{"formula": "Si₂N₂O", "case": "(010)-oriented slab, approx. thickness 8 Å, P instead of the outermost N", "xc": "PBEsol", "ionisation energy [eV]": 5.41}
{"formula": "Ga₄PAs₂Sb", "sg": "Cm", "xc": "PET-OMat-S (machine-learned potential)", "lowest optical phonon frequency at Γ (imaginary shown as negative) [cm^-1]": 51.59}
{"formula": "In₂O₃", "sg": "P3₁21", "case": "(0001) slab, 9.8 Å thick film", "xc": "PBEsol", "surface formation energy [J/m²]": 1.40}
{"formula": "HfSnGe2O8", "sg": "I-4", "xc": "r2SCAN", "remark": "doubtful", "harmonic mean of the directional hole effective masses [m0]": 1.303}
{"formula": "SnPt₃S₈", "sg": "P3̄m1", "xc": "PBE+D3(BJ)", "remark": "doubtful: the gap is so narrow that the bands may be inverted", "harmonic mean of the directional hole effective masses [m0]": 0.384}
{"formula": "HfZr₂N₃", "sg": "P2₁/m", "case": "(100) slab, 11.2 Å thick film", "xc": "PBE", "density of electronic states g(E) within roughly 0.2 eV on either side of the Fermi level [states/eV per atom]": 0.377}
{"formula": "Cd₂AsCl", "sg": "P3m1", "case": "(112̄0) slab, 6.6 Å thick film", "xc": "WC", "theoretical minimum direct energy gap [eV]": 0.995}
{"formula": "CoNiSi₂", "sg": "Pmc2₁", "xc": "r2SCAN", "density of electronic states g(E) within roughly 0.2 eV on either side of the Fermi level [states/eV per atom]": 0.303}